Sc2Ba2Sb2P [I4/mmm] / HSEsol / mean density of states in a window of roughly ±0.2 eV centred on E_F 0.746 states/eV per atom
Ca-Zn-Al compound Ca2Zn3Al [Cm], (010) surface, 6.7 Å thick layer / DFT-LDA / mean density of states in a window of roughly ±0.2 eV centred on E_F 0.686 states/eV per atom
YRhSb [F-43m], (110) surface, 6.9 Å film / GGA-PBEsol / mean density of states in a window of roughly ±0.2 eV centred on E_F 0.851 states/eV per atom
scandium gold silicide (ScAu2Si) [Cmcm], (001) surface, 10.4 Å thick layer / HSE / mean density of states in a window of roughly ±0.2 eV centred on E_F 0.405 states/eV per atom
Hf-Ru-Ir compound Hf4Ru3Ir [I4/mmm], (100) surface, 11.4 Å thick layer / optB88-vdW / mean density of states in a window of roughly ±0.2 eV centred on E_F 0.517 states/eV per atom
cobalt titanium sulfide (CoTi2S4) [C2/m], (100) surface, 5.5 Å thick layer / HSE / mean density of states in a window of roughly ±0.2 eV centred on E_F 0.220 states/eV per atom / electron spin polarization in an energy window around E_F 99.98 % / largest local spin magnetic moment μ_spin 0.923 Bohr magnetons
niobium sesquioxide [C2/c] / HISS+SOC / mean density of states in a window of roughly ±0.2 eV centred on E_F 0.117 states/eV per atom
Ti-Ag-Zn-In compound TiAgZnIn [P4mm] / v2-sregTM / mean density of states in a window of roughly ±0.2 eV centred on E_F 0.555 states/eV per atom / average electron speed at the Fermi level 3.907 10⁵ m/s
Ti2NbCN2 [I4mm], (110) surface, 6.4 Å film / r²SCAN (remark: doubtful) / mean density of states in a window of roughly ±0.2 eV centred on E_F 0.382 states/eV per atom
molybdenum aluminum carbide (Mo3Al2C) [P4_132], (001) surface, 3.4 Å thick layer / HSE / mean density of states in a window of roughly ±0.2 eV centred on E_F 0.543 states/eV per atom
Nb-Rh-Al compound Nb2RhAl3 [P6_3/mmc], (10-10) surface, 4.5 Å thick layer / GGA-PBEsol / mean density of states in a window of roughly ±0.2 eV centred on E_F 0.961 states/eV per atom
La-Y-Ag compound LaY4Ag [P4/mmm], (110) surface, 10.1 Å thick layer / mBEEF / mean density of states in a window of roughly ±0.2 eV centred on E_F 1.352 states/eV per atom
Mg-Sc-Cu compound MgScCu2, slab cut parallel to the (10-10) plane, approximately 11 Å thick, indexed in the ordered unit cell, with Ag on the outermost Cu sites / HSE / mean density of states in a window of roughly ±0.2 eV centred on E_F 0.519 states/eV per atom
palladium nickel antimonide (Pd3NiSb8) [R-3], (0001) surface, 7.4 Å thick layer / r²SCAN / mean density of states in a window of roughly ±0.2 eV centred on E_F 0.682 states/eV per atom
Fe2Co2Al7 [C2/m], (010) surface, 3.7 Å film / r²SCAN / mean density of states in a window of roughly ±0.2 eV centred on E_F 0.542 states/eV per atom / electron spin polarization in an energy window around E_F 4.31 % / largest local spin magnetic moment μ_spin 2.438 Bohr magnetons
tin sesquiselenide [P-3m1], atomically thin sheet, 2 ML / rev-vdW-DF2 / mean density of states in a window of roughly ±0.2 eV centred on E_F 0.410 states/eV per atom
barium copper silicide (BaCu2Si) [P6_3/mmc], (10-10) surface, 7.2 Å thick layer / MGGAC (remark: doubtful) / mean density of states in a window of roughly ±0.2 eV centred on E_F 0.272 states/eV per atom
WSeTe [C2/m], atomically thin sheet, 2 ML / HSE06+D3(BJ) / mean density of states in a window of roughly ±0.2 eV centred on E_F 0.181 states/eV per atom
V-Ni compound VNi [P4/mmm], (110) surface, 8.8 Å thick layer / r²SCAN / mean density of states in a window of roughly ±0.2 eV centred on E_F 1.212 states/eV per atom
Pd-Sn compound Pd5Sn [C2/m], (100) surface, 4.1 Å thick layer / r²SCAN / mean density of states in a window of roughly ±0.2 eV centred on E_F 1.119 states/eV per atom
Rh-In-Bi compound RhInBi [F-43m], (110) surface, 11.4 Å thick layer / HSE (remark: doubtful) / mean density of states in a window of roughly ±0.2 eV centred on E_F 0.393 states/eV per atom
Hf-Pd-Al compound HfPd8Al2 [Immm], (001) surface, 18.2 Å thick layer / r²SCAN / mean density of states in a window of roughly ±0.2 eV centred on E_F 0.299 states/eV per atom
Mg4MnPd5 [P4/mmm] / GGA-PBEsol (remark: not the ground state; doubtful) / mean density of states in a window of roughly ±0.2 eV centred on E_F 0.312 states/eV per atom
Mg-Sc-Zn compound MgSc2Zn [P4mm] / DFT-LDA / mean density of states in a window of roughly ±0.2 eV centred on E_F 1.129 states/eV per atom / average electron speed at the Fermi level 2.772 10⁵ m/s